Computed values

Compound & Symmetry & Case & experiment & Theory & Remark & Result \\
\hline
diamond cubic Si & Fd-3m & Al on Si's site next to Zn on Si's site, in its lowest form at each charge & - & HSE06 & - & transition level ε(-/0) measured from the VBM 0.20 eV; pressure dependence of the (0/-1) level above EV, d(ET − EV)/dP -6 meV/GPa; pressure coefficient of EC − ε(0/-1) -12 meV/GPa \\
diamond-cubic Ge & Fd-3m & C on Ge's site next to N on Ge's site, net spin 1 μB at charge 0 and 0 μB at charge -1 & - & HSE06 & - & transition level ε(-/0) measured from the VBM 0.35 eV; transition level ε(-/0) measured down from the CBM 0.44 eV \\
monoclinic zirconia & P21/c, no. 14 & interstitial B atom (B(i)) & - & DD-RSH-CAM & a lower state may be missing; this method missed its lab check & transition level ε(3-/+) measured from the VBM 5.48 eV; transition level ε(3-/+) measured down from the CBM 0.85 eV \\
zinc-blende GaAs & F-43m & Ni on Ga's site, in its lowest form at each charge & GaAs (F-43m): defect level above the valence band 0.22 eV (for Ni, acceptor (-/0), substitutional on cation site) & HSE06 & - & transition level ε(-/0) measured from the VBM 0.11 eV; pressure dependence of the (0/-1) level above EV, d(ET − EV)/dP 8 meV/GPa; pressure coefficient of EC − ε(0/-1) 109 meV/GPa \\
InAlP2 & P-4m2, no. 115 & Re substitutional on In (ReIn) & - & HSE06 & spin-orbit coupling matters here, and is left out; less sure for a partly filled d or f shell & transition level ε(0/+) measured from the VBM 0.78 eV; transition level ε(0/+) measured down from the CBM 1.49 eV; transition level ε(-/0) measured from the VBM 1.91 eV; transition level ε(-/0) measured down from the CBM 0.36 eV \\
amorphous SiOₓ (x = 1.5) containing one interstitial Rh atom & - & most stable site in each amorphous cell, cell-averaged & - & DD-PBE0 on r²SCAN geometries & not checked against measurements; the glass is a bond-switching model; charge or spin leaves the guest in some cells; inside a band & transition level ε(2+/3+) measured from the VBM -0.08 eV \\
interstitial Mo inside the layer in free-standing monolayer MoSi2N4 & - & - & - & dielectric-dependent range-separated hybrid r²SCAN & the same atoms are lower as another defect; a charge is only barely stable; such values missed their lab check & transition level ε(-/0) measured from the VBM 2.80 eV; transition level ε(-/0) measured down from the CBM 0.05 eV; (0/-1) charge transition level relative to the vacuum level -3.22 eV \\
C & Fd-3m & W on C's site, net spin 0 μB at charge -2 and 1 μB at charge -3 & - & r²SCAN & an unsure charge correction; one charge would lose its carrier to a band; this method missed its lab check & transition level ε(3-/2-) measured from the VBM 4.68 eV; transition level ε(3-/2-) measured down from the CBM -0.32 eV \\
rock-salt magnesium oxide & - & Ga–Ga defect pair (GaMg–GaMg), ground-state configuration in each charge state & - & DD-r²SCAN & the pair may not be bound; not checked against measurements & transition level ε(2-/0) measured from the VBM 7.48 eV; pressure dependence of the (0/-2) level above EV, d(ET − EV)/dP 54 meV/GPa; pressure coefficient of EC − ε(0/-2) 11 meV/GPa \\
HZO & Pc, no. 7 & N substitutional on O (NO), O site, CN = 2 Hf + 2 Zr, ⟨d⟩ = 2.19 Å, M = 1 μB (q = +6) and 0 μB (q = +5) & - & HSE06 & it has rearranged away from the named sites; one charge is never the lowest (negative U); an unsure charge correction; a lower structure may be missing; the host itself traps this carrier about as well & transition level ε(5+/6+) measured from the VBM 0.07 eV; transition level ε(5+/6+) measured down from the CBM 5.55 eV \\
zinc-blende InSb & F-43m & Br on Sb's site & - & r²SCAN+rVV10 with HSE06 band edges + a hydrogenic model with r²SCAN's band mass & an unsure finite-size correction; spin-orbit coupling matters here, and is left out; this method missed its lab check & transition level ε(+/2+) measured from the VBM 0.35 eV; transition level ε(+/2+) measured down from the CBM 0.01 eV; transition level ε(0/+) measured from the VBM 0.36 eV; transition level ε(0/+) measured down from the CBM 0.00 eV \\
4H-silicon carbide & - & C–C defect pair (C(i)–C(i)), net magnetization 0 μB (q = +2), 1 μB (q = +1) & - & r²SCAN & this method missed its lab check & transition level ε(+/2+) measured from the VBM 0.06 eV; transition level ε(+/2+) measured down from the CBM 2.55 eV \\
m-hafnium oxide & - & Sn–N defect pair (Sn(Hf)–N(i)), ground-state configuration in each charge state & - & r²SCAN & not checked against measurements & transition level ε(3-/-) measured from the VBM 2.99 eV; pressure dependence of the (-1/-3) level above EV, d(ET − EV)/dP 16 meV/GPa; pressure coefficient of EC − ε(-1/-3) -11 meV/GPa \\
rutile tin dioxide & P42/mnm, no. 136 & Rh substitutional on Sn (RhSn), ground-state configuration in each charge state & - & r²SCAN & not checked against measurements & transition level ε(-/0) measured from the VBM 1.65 eV; pressure dependence of the (0/-1) level above EV, d(ET − EV)/dP 17 meV/GPa; pressure coefficient of EC − ε(0/-1) 36 meV/GPa \\
fluorite calcium fluoride & - & Pb substitutional on Ca (PbCa) & - & r²SCAN with HSE06 band edges & spin-orbit coupling matters here, and is left out; a charge may not be stable; the host's gap may be too narrow & transition level ε(+/2+) measured from the VBM 2.56 eV; transition level ε(+/2+) measured down from the CBM 6.88 eV; transition level ε(0/+) measured from the VBM 2.68 eV; transition level ε(0/+) measured down from the CBM 6.77 eV \\
hafnium silicate & I41/amd, no. 141 & N–vacancy defect pair (NO–VO), ground-state configuration in each charge state & - & DD-r²SCAN & its two charges lie on unlike sites or axes; not checked against measurements & transition level ε(+/2+) measured from the VBM 2.77 eV; pressure dependence of the (+2/+1) level above EV, d(ET − EV)/dP -13 meV/GPa; pressure coefficient of EC − ε(+2/+1) 37 meV/GPa \\